Simulation summary

Q: What does DFT-r2SCAN give for Zn11Rb8GeS16 in C2?
A: The calculated band gap is 2.42 eV.

Q: What does DFT-r2SCAN give for a ZrPb2O6(010) slab in Pbcn (on: anion)?
A: The adsorption energy of H on an anion is -1.54 eV.

Q: What does DFT-r2SCAN give for TiHf2 in P-6m2?
A: The density is 10.92 g/cm³, the energy above competing phases is 35 meV/atom, the cohesive energy is 5.82 eV/atom and the states at Fermi level is 0.75 per eV per atom.

Task: estimate the DFT-r2SCAN result for AlZn2Nb in P3m1.
Answer: energy of formation -0.16 eV per atom

Task: estimate the a fit to the RPA's screening (on r2SCAN's bands) result for NaAg3Ge2O6 in P6322.
Answer: inverse range of the screening 1.39 Å⁻¹

Task: estimate the G0W0 from r2SCAN, before the exciton result for HfCdY2Rb4O8 in Cmce.
Answer: calculated band gap by G0W0, before the exciton 4.99 eV

Task: estimate the r2SCAN+rVV10 result for a Bi2Ba5O2(010) slab in Pnma.
Answer: surface energy 0.48 J/m²

Q: What does HSE06+D3 give for AlLuTeS2 in R-3m?
A: The energy of formation is -1.47 eV per atom.

Q: What does r2SCAN+rVV10 give for RhPt2 in I4/mmm?
A: The shear modulus is 101 GPa and the Young's modulus is 269 GPa.

Task: estimate the DFT-r2SCAN result for a TcNb7ScCuO21(01-1) slab in P1.
Answer: surface energy 1.02 J/m²

Q: What does r2SCAN+rVV10 give for Sr2NCl in R-3m?
A: The bulk modulus is 56 GPa.

Q: What does DFT-r2SCAN give for a Be3BaO4(10-11) slab in P-62c?
A: The surface energy is 1.20 J/m².

Q: What does DFT-HSE06 give for MoK3O5 in R-3m?
A: The calculated least direct gap is 2.63 eV and the calculated band gap with spin-orbit coupling is 2.62 eV.

Q: What does DFT-HSE06 give for MoWV2Bi2O14 in P-1?
A: The calculated least direct gap is 3.29 eV and the calculated band gap with spin-orbit coupling is 3.04 eV.

Task: estimate the an optimally tuned hybrid (PBE-based) result for Th3SbN3 in C2/m.
Answer: tuned share of exact exchange at short range 23.9 % and spread of the Wannier function that it's tuned on 4.33 Å²

Task: estimate the DFT-r2SCAN result for FeYB4 in Pbam.
Answer: volume 9.6 Å³ per atom